DFT results

NaTiVO$_4$ (0 0 1) surface (Pnma) by PET-MAD, on structures that it relaxed and DFT didn't (remark: on (001), next to V) -> barrier to splitting gaseous NH3 by a learned potential, which relaxed the structures 1.20 eV, barrier to splitting adsorbed NH3 by a learned potential, which relaxed the structures 1.90 eV, transition-state energy for splitting NH3 by a learned potential, which relaxed the structures 1.20 eV, energy of NH3's fragments side by side by a learned potential, which relaxed the structures 0.39 eV